Simulation summary

compound, case, functional, remark, result
α-cristobalite SiO2(101) surface with 4.9 single silanol groups per nm², "band of the umbrella of CH3 bonded to C (2 modes per cell) at the reacting site after the step O-H* + Hf(MeCp)2Me(OMe) → O-Hf(MeCp)2(OMe)* + CH4, 1.6 nm² cell", DFT-PBEsol, "not checked against measurements; the product may have lower forms; rough, from few k-points", "integrated IR absorption intensity per cell, summed over both in-plane polarisations 4.5 km/mol"
Si(001)-(2×1) surface covered with adsorbed hydrogen, "band of the bend of GeH bonded to three Si (2 modes per cell) at the reacting site before the step BH3(g) + H* → BH2* + H2(g) (at a surface Ge atom next to Si), 2.4 nm² cell", DFT-PBEsol, "not checked against measurements; rough, from few k-points", "integrated IR absorption intensity per cell, summed over both in-plane polarisations 590 km/mol"
bare copper (111) substrate, "band of the skeletal bend at CH bonded to two C (mixed with the skeletal bend at CH bonded to two C and Cu; skeletal bend at C bonded to two C and N; the highest in wavenumber of 5 such; one mode per cell) at the reacting site after the step aniline → NHPh* + H* (aniline dissociates at a bond to H), 0.9 nm² cell", rev-vdW-DF2, not checked against measurements; the product may have lower forms, IR intensity per cell from the dynamic dipole normal to the surface 0.1 km/mol
clean Ge(001)-2×1, "band of the Si-Si stretch of SiH3 bonded to Si (one mode per cell) at the reacting site after the step Si2H6(g) → Si2H5* + H* (at neighbouring atoms of two dimers in one row (bare Ge and bare Ge)), 2.6 nm² cell", r²SCAN+rVV10, "not checked against measurements; this method's intensities are noisy on Si and Ge, and weak ones by twofold or more; the product may have lower forms", IR intensity per cell from the dynamic dipole normal to the surface 1.2 km/mol